At the r2SCAN+rVV10 level, a Ru atom (in HORu; bonded to O, and to 2 O of the surface) of the adsorbed product of the step O-Ru(EtCp)* + H2O + H2O → O-Ru(OH)* + EtCpH + H2O (earlier: Ru(EtCp)(dmpd) binds at O-H and loses dmpd as Hdmpd; dmpd = 2,4-dimethylpentadienyl) on α-cristobalite SiO2(101) slab with single (Q3) silanols at a coverage of 4.9 nm⁻² (adsorption density 0.61 nm⁻²) (remark: the product may have lower forms) shows a bond length Ru-O of 1.95 Å, a shortest bond length Ru-O (to the surface) of 1.96 Å, a longest bond length Ru-O (to the surface) of 2.47 Å and a height above the adsorbate-free surface's top heavy atom of 0.7 Å.